Computed values

Pb3Sn2S4Se in I4mm; r²SCAN+rVV10 (remark: doubtful: the gap is so narrow that the bands may be crossed or inverted); calculated bandgap: 0.06 eV
Br5 Fr2 Na3 in C2/m; GGA-PBEsol; conduction-band effective mass: 0.31 m_e
O5 Se1 Sn1 in C2/c; HSE; median energy of optical excitations: 11.35 eV
Pt14 Ta1 V1 in P4/mmm, neutral vanadium on the Pt site (site 5 of 5), 32 atoms per supercell; optPBE-vdW; DOS near E_F (about ±0.4 eV): 0.898 states/eV per atom; spin polarization P close to the Fermi level: 7.80 %; maximum site-projected spin moment: 0.563 μ_B
Au1 Cu1 Si1 in F-43m; vdW-DF3-opt1; elastic stiffness coefficient c44: 33.20 GPa; Poisson's ratio (Hill): 0.402; longitudinal wave velocity of the polycrystalline aggregate: 4.086 km s⁻¹; polycrystalline shear wave velocity: 1.655 km s⁻¹; elastic Debye temperature θ_D: 222.5 K
Al2 Nb1 Ta2 in P4/mbm; PET-MAD-S 1.6 (machine-learned potential); shear modulus (VRH average): 111.3 GPa; E_VRH: 272.3 GPa; elastic stiffness coefficient c11: 296.1 GPa; elastic stiffness coefficient c12: 95.47 GPa; elastic stiffness coefficient c13: 110.5 GPa; elastic stiffness coefficient c33: 251.5 GPa
Fe3Co2Pd4Ni3 in Pmm2; r²SCAN; a: 3.705 Å; cell parameter along the b axis: 3.719 Å; lattice parameter c: 10.94 Å
Pt3TeS2Se3, sheet; r²SCAN+SOC (remark: doubtful); EA: 4.23 eV
Ge5 Sn2 in P1; LDA; DOS near E_F (about ±0.4 eV): 0.068 states/eV per atom
Sc5FeZn4 in P4/mmm, (110) surface, 6.8 Å film; HSE; workfunction: 3.89 eV
Ag1 In1 Se2 in R-3m, Mg replacing Ag, site fraction 1/7; optB88-vdW; calculated highest occupied to lowest unoccupied eigenvalue gap: 0.000 eV
chalcopyrite MgSiP2 in I-42d, Mo substituting for Mg, 10% Mo; PBEsol+DMFT; max. long-lived d moment (PM state): 0.122 μ_B; largest instantaneous d-shell magnetic moment: 1.537 μ_B
(10-10) Co1 Ti5 surface in P6_3/mmc, 14.1 Å thick film; GGA-PBEsol; workfunction: 3.88 eV
Sb2 Si1 Y4 in I-42d, As replacing Sb, site fraction 1/8; PET-OMat-S (machine-learned potential); substitution energy E_sub: -0.53 eV
Re1 S2 Se6 W3 in Pm, neutral Se-site vacancy (site 5 of 6), 24 atoms per supercell; optB88-vdW; DOS near E_F (about ±0.4 eV): 0.198 states/eV per atom
(100) B2 Ru1 Ti2 surface in P4/mbm, 5.8 Å thick film; r²SCAN+rVV10; workfunction: 3.91 eV
Ag1 O4 Ru1 in C2/c, neutral Ru-site vacancy, 24-atom supercell, referenced to the pure elements; r²SCAN (remark: doubtful: it includes the strain energy of another functional's geometry); formation enthalpy: 10.27 eV
Cu6 Mn1 Se8 W1 in P-4m2, neutral Se interstitial, 32 atoms per supercell; r²SCAN+rVV10; net spin magnetization integrated over the cell: 6 μ_B; maximum site-projected spin moment: 3.854 μ_B
C1 N2 Zr4 in Imma; vdW-DF-C09 (remark: doubtful: it includes the strain energy of another functional's geometry); E_form: -1.64 eV per atom
Cd3Zn3S4Te2 in Cm, neutral Te vacancy (next to 1 Cd and 3 Zn), 36-atom cell; HSE; avg. 1NN radial relaxation around the defect (+ outward, − inward): -0.125 Å; displacement d_max of the most displaced host atom: 0.879 Å
HfMnIr2 in Fm-3m, Rh substituting for Ir, 1 in 16; vdW-DF2 (remark: doubtful: it includes the strain energy of another functional's geometry); substitution energy E_sub: -0.06 eV
Ca1 Mn2 O6 Sn1 in R3, Cd replacing Mn (site 2 of 2), site fraction 1/8; HSE; a: 5.269 Å; lattice parameter c: 14.71 Å; average nearest-neighbor distance at the 6-coordinate dopant site: 2.301 Å; atomic volume change ΔΩ/Ω_0: 1.436 %
Ge1 Sc1, (001) slab, ~10 Å thick, outermost Sc replaced by Zr; HSE; workfunction: 3.48 eV
Co1 Cu1 Pt2, (110) slab, ~8 Å thick, outermost Co replaced by Al; GGA-PBEsol; avg. NN distance r_NN: 2.554 Å; thickness d from the bottommost to the topmost atom: 5.773 Å; minimum distance d_min from a substitution site to any atom in the rest of the slab: 2.540 Å